DFT results

K$_{6}$MnO$_{4}$ (P6$_{3}$mc) by WC -> highest spin moment of any atom 4.087 Bohr magnetons
Cr$_{3}$FeO$_{6}$ (R3) by PBEsol -> highest spin moment of any atom 3.540 Bohr magnetons
TiClF(11$\bar{2}$0) (P6$_{3}$/mmc), 8.1 Å thick by PBEsol -> highest spin moment of any atom 0.688 Bohr magnetons
CrSiTe3 (R-3), sheet, 1 layer by HSE06 -> highest spin moment of any atom 3.405 Bohr magnetons
CuAu-type In$_{0.5}$Ga$_{0.5}$P, v$_\text{P}^{×}$ defect, periodic cell with 32 atoms by r2SCAN+rVV10 -> highest spin moment of any atom 0.078 Bohr magnetons
MnNiCl4, sheet by PBEsol -> highest spin moment of any atom 4.293 Bohr magnetons
GeSi$_{2}$O$_{6}$ (C2), v$_\text{Si}^{×}$ defect, periodic cell with 36 atoms by PBEsol -> highest spin moment of any atom 0.775 Bohr magnetons
ordered In$_{0.5}$Al$_{0.5}$P (P$\bar{4}$m2), v$_\text{P}^{×}$ defect (next to 4 Al), periodic cell with 32 atoms by rSCAN -> highest spin moment of any atom 0.053 Bohr magnetons
TiVO$_{3}$ (R$\bar{3}$) by PBEsol -> highest spin moment of any atom 1.517 Bohr magnetons
CoNiBr$_{4}$ (C2/m) by PBE -> highest spin moment of any atom 2.454 Bohr magnetons
rhombohedral chromic chloride (R$\bar{3}$), free-standing 2D crystal, 2-layer slab by r2SCAN -> highest spin moment of any atom 2.776 Bohr magnetons
H$_{4}$FeO$_{2}$Cl$_{2}$ (C2/m) by LAK -> highest spin moment of any atom 3.666 Bohr magnetons